DFT results

An O atom (bonded to 3 In at 2.05 to 2.11 Å) in a-InGaZnO (In:Ga:Zn = 3:1:1) (undefected host, quenched structure no. 1) was studied in LAK on r2SCAN geometries (remark: such values missed their lab check; a learned potential made the glass), where its ¹⁷O quadrupolar coupling constant C_Q equals 5.58 MHz.
An O atom (bonded to 2 In, 1 Ga and 1 Zn; to 1 In, 1 Ga and 2 Zn without the defect; 1.80 Å from the defect) at an O vacancy (charge 0; the missing O was bonded to 3 In and 1 Ga; nearest metals In at 2.0 Å, Ga at 2.0 Å, In at 2.2 Å, In at 2.5 Å and Zn at 3.5 Å) in low-density amorphous InGaZnO4 (4.75 g/cm³) was studied in HSE06 on r2SCAN geometries (remark: such values missed their lab check; a learned potential made the glass), where its ¹⁷O quadrupolar coupling constant C_Q equals -2.02 MHz.